Calculated properties

Within r²SCAN, Pd migration by the vacancy mechanism in Ti2N [P42/mnm] (on Ti's site, paired with a vacancy of Ti) is found to have a Pd magnetic moment at the saddle point of 0 μB, a saddle-point relaxation volume of -1.2 Å³ and a d_min(Pd-N) at the TS of 2.12 Å.